## interstitial silicon near the interface of SiO2 on Si3N4, 4.9 Å inward from interface 2 in amorphous SiO2, bonded to 3 O at q = +4 and to 1 O + 2 Si at q = -2
DFT-r2SCAN results
remark: one site in one model; shallow levels aren't counted; includes a wider rearrangement of the stack; probably a metastable form; the defect moves or rebonds away from this site; its depth differs with its charge
stable charge with the Fermi level at the VBM of amorphous Si3N4: 3 e